DFT results

Q: What does PBEsol give for a neutral vacant gallium site (Va_Ga) (next to 7 Rh and 1 Ru) in Ga3Rh2Ru in P-3m1, #164 (36-atom supercell, elemental reference states)?
A: The E_f is 2.39 eV.

Task: estimate the PET-OMat-S (machine-learned potential) result for a neutral vacant yttrium site (Va_Y) in Tl2ScYTe4 in P2/m, #10 (32-atom supercell, elemental reference states).
Answer: E_f 5.17 eV

Q: What does PBEsol give for a neutral aluminum-on-silver antisite defect (Al_Ag) in Al3AgTa2 in P63/mmc, #194 (36-atom supercell, elemental reference states)?
A: The E_f is 0.04 eV.

Task: estimate the HSE06 result for a neutral vacant nitrogen site (Va_N) (site 3 of 4) in Al2InN2P in Cm, #8 (36-atom supercell, elemental reference states) (remark: doubtful: it includes the strain energy of another functional's geometry).
Answer: E_f 3.45 eV

Task: estimate the SevenNet-l3i5 (machine-learned potential) result for a neutral vacant hafnium site (Va_Hf) in SnRhIrHf in I-4m2, #119 (32-atom supercell, elemental reference states) (remark: doubtful: it relaxed to a cell whose proportions differ from the given one's by over 8%).
Answer: E_f 2.03 eV

Task: estimate the BEEF-vdW result for a neutral rhodium-on-gallium antisite defect (Rh_Ga) (next to 3 Pd, 2 Rh and 6 Ti) in Ga2PdRhTi2 in P-6m2, #187 (36-atom supercell, elemental reference states) (remark: doubtful: it includes the strain energy of another functional's geometry).
Answer: E_f 0.26 eV

Q: What does HSE06 give for a neutral platinum-on-silicon antisite defect (Pt_Si) (site 2 of 2) in Pt4ThLaSi4 in C2/m, #12 (30-atom supercell, elemental reference states) (remark: doubtful: it includes the strain energy of another functional's geometry)?
A: The E_f is -0.03 eV.

Q: What does PBEsol+D3(BJ) give for a neutral vacant potassium site (Va_K) in InKTe2 in I4/mcm, #140 (32-atom supercell, elemental reference states) (remark: doubtful: it includes the strain energy of another functional's geometry)?
A: The E_f is 3.42 eV.

Task: estimate the r2SCAN result for a neutral interstitial nitrogen atom (N_i) in cubic Laves phase Rh2Ca (supercell of 24 atoms, under calcium-rich conditions) (remark: doubtful).
Answer: E_f 0.03 eV

Q: What does r2SCAN give for a neutral As vacancy (site 2 of 5) in Ga3Al3As5Sb in Pm (24-atom cell, from the pure elements)?
A: The E_f is 3.51 eV.

Task: estimate the LAK result for a neutral interstitial oxygen atom (O_i) in Be2SeTe in P-4m2, #115 (32-atom supercell, elemental reference states) (remark: doubtful: it includes the strain energy of another functional's geometry).
Answer: E_f -0.90 eV

Q: What does r2SCAN+D3(BJ) give for a neutral vacant phosphorus site (Va_P) (site 3 of 5) in Ga2In4P5As in Cm, #8 (36-atom supercell, elemental reference states) (remark: doubtful: it includes the strain energy of another functional's geometry)?
A: The E_f is 2.68 eV.

Task: estimate the GAM result for a neutral vacant platinum site (Va_Pt) (next to 2 Mo, 6 Ni and 4 Pt) in Ni5Pt6Mo in Cmmm, #65 (36-atom supercell, elemental reference states) (remark: doubtful: it includes the strain energy of another functional's geometry).
Answer: E_f 2.22 eV

Q: What does rev-vdW-DF2 give for a neutral interstitial carbon atom (C_i) in Sn2CuAu8 in Immm, #71 (33-atom supercell, elemental reference states) (remark: doubtful: it includes the strain energy of another functional's geometry)?
A: The E_f is 3.67 eV.

Task: estimate the PET-OMat-S+D3(BJ) (machine-learned potential) result for a neutral vacant gallium site (Va_Ga) (site 3 of 3) in Al2Ga3As4Sb in Cm, #8 (30-atom supercell, elemental reference states).
Answer: E_f 2.28 eV

Q: What does r2SCAN+SOC give for a neutral vacant palladium site (Va_Pd) (site 2 of 2) in Pd3BaGe in Imma, #74 (30-atom supercell, elemental reference states) (remark: doubtful: it includes the strain energy of another functional's geometry)?
A: The E_f is 1.05 eV.